{"compound": "α-Al₂O₃", "system": "F_O-Mg_Al pair, charge +1, spin 1/2, about C1 symmetry, nucleus: O with 4 Al at 1.87 to 2.03 Å, 2.49 Å from the atom with the most spin", "method": "hybrid DFT (HSE06)", "remark": "HSE06, which gave the structure, may spread the hole too far", "isotropic hyperfine parameter a for ¹⁷O [MHz]": -17.0, "A_dip(¹⁷O) (A∥ = A_iso + 2A_dip) [MHz]": -25.6, "e²qQ/h for ¹⁷O [MHz]": -1.10, "quadrupole asymmetry parameter": 0.84, "Voronoi atomic spin population ρ [electrons]": 0.148, "s-projected spin magnetization within the atom's PAW sphere [electrons]": 0.003}